DFT results

| compound | space group | system | method | remark | result |
|---|---|---|---|---|---|
| Ti2TaC2 | C2/c | dilute Cu solute | r2SCAN meta-GGA | - | heat of solution of Cu 2.62 eV; heat of solution of Cu at saturation 2.74 eV; change of volume by one atom of Cu 8.0 Å³; excess of the heat at saturation over that from the element 0.11 eV |
| CsCuO2 | Cmcm | start: r²SCAN | G0W0@r2SCAN | - | excess of the least direct gap over the band gap by G0W0 from r2SCAN 0.30 eV |
| CsYMo2O8 | P2/c | - | r2SCAN meta-GGA | - | depth of the self-trapped hole's level 2.10 eV; hole self-trapping energy 0.73 eV; depth of the level of a hole self-trapped on O 2.10 eV |
| La6GaSi2 | Immm | - | r2SCAN+rVV10 | - | bulk modulus 44 GPa |
| Nd4AlSe3 | I4/mmm | - | r2SCAN+rVV10 | - | formation energy -1.72 eV per atom |
| Sc16Ge15MoO56 | R-3m | - | r2SCAN meta-GGA | - | volume 10.2 Å³ per atom |
| BaTa4O6 | P4/mmm | - | r2SCAN meta-GGA | - | volume 13.0 Å³ per atom |
| ErCoSn | Pnma | - | r2SCAN meta-GGA | - | formation energy -0.50 eV per atom |
| ordered Zr0.5Ti1.5As | I4mm | - | r2SCAN meta-GGA | - | density 6.32 g/cm³; energy above competing phases 20 meV/atom; cohesive energy 5.23 eV/atom; states at Fermi level 0.51 per eV per atom |
| ZnMo8O10 | I41md | - | r2SCAN+rVV10 | - | density 7.71 g/cm³; energy above competing phases -17 meV/atom; cohesive energy 5.85 eV/atom; states at Fermi level 0.10 per eV per atom |
| Sc2Co3Ge5 | Cmc21 | (061) surface, no spin | r2SCAN meta-GGA | - | surface energy 1.43 J/m² |
| (110)-oriented Y3AgN surface | Pm-3m | - | r2SCAN meta-GGA | - | surface energy 1.12 J/m² |
| ScSe2S | Cmcm | - | r2SCAN+rVV10 | - | formation energy -1.24 eV per atom |
| Nb10C7 | C2/m | He_i | r2SCAN meta-GGA | - | binding energy of one added He atom -2.96 eV; volume that one added He atom takes up 4.3 Å³; change of the cell's net moment with one He atom added 0.00 μB |
| (0001)-oriented Ti2IrGa3 surface | P63/mmc | - | r2SCAN meta-GGA | - | surface energy 1.42 J/m² |
| Ba4YCuW2O12 | P4/mmm | - | r2SCAN meta-GGA | - | shear modulus 62 GPa; Young's modulus 160 GPa |
| PdSi64 | P-43m | - | r2SCAN meta-GGA | - | volume 20.0 Å³ per atom |
| Sr3Cu11 | Immm | - | r2SCAN+rVV10 | - | density 6.45 g/cm³; energy above competing phases 42 meV/atom; cohesive energy 3.66 eV/atom; states at Fermi level 0.33 per eV per atom |
| CuZn3InS5 | C2221 | - | r2SCAN+rVV10 | - | theoretical band gap 1.17 eV |
| Ca2Ge3O8 | C2/m | - | r2SCAN+rVV10 | - | bulk modulus 152 GPa |
| Sr2GaN | Pnma | - | HSE06 hybrid DFT | - | theoretical band gap 0.00 eV |
| AgBSe2 | I-42d | - | r2SCAN meta-GGA | - | theoretical band gap 2.14 eV |
| Zr5Sn3O | P63/mcm | (10-12) surface | r2SCAN+rVV10 | - | work function 3.98 eV |
| Rb2Bi4Se7 | P21/m | - | r2SCAN+rVV10 | - | magnetic moment 0.00 μB per atom |
| (10-2)-oriented Pd5B surface | P21/c | - | RPBE | - | work function 4.29 eV |
| (101)-oriented NiRhP surface | P4/nmm | no spin | r2SCAN meta-GGA | - | work function 4.73 eV |
| ZrPt4Ga6 | P-6m2 | - | r2SCAN meta-GGA | - | magnetic moment 0.00 μB per atom |
| KBiO2 | C2/c | gap: HSE06, wavelength: 589, thickness: 500 | r2SCAN with independent particles and HSE06's gap, at 589 nm | - | refractive index at 589 nm, if that lies below the direct gap 2.06; birefringence at 589 nm, if that lies below the direct gap 0.193 |
| NiGeTeO6 | P-31c | - | HSE06 (on a learned potential's structures, which DFT didn't relax again where its forces were small, with any size correction from that potential's own relaxations, and in HSE06's lattice) | here with no correction for the supercell's size | migration barrier for interstitial Cu along the easiest path, by HSE06 0.264 eV |
| BeGeN2 | Pna21 | - | r2SCAN meta-GGA | - | shear modulus 157 GPa; Young's modulus 377 GPa |
| KAlTe2 | C2/c | (11-2) surface | HSE06, as a correction to r2SCAN+rVV10 | about 0.6 eV more on a face of like energy; a learned potential puts a cut that couldn't be used 0.11 J/m² lower | ionisation energy by HSE06 4.52 eV; electron affinity by HSE06 at the most stable face 1.67 eV |
| Ru5Ir3 | Pmm2 | - | r2SCAN meta-GGA | - | formation energy -0.03 eV per atom |